Calculated properties

Task: estimate the PBEsol ΔSCF on r2SCAN+rVV10 geometries result for a surface C atom (bonded to 3 H and Si; 0.8 Å below the surface's top heavy atom; one of 6 alike) of trimethylsilylated α-cristobalite SiO2(101) (2.4 OSiMe3/nm², 2.4 OH/nm²) (remark: its lab check passed, but had no case like this; one of several forms of this termination).
Answer: C 1s CEBE (vs. vacuum, calibrated to one measured line) 288.85 eV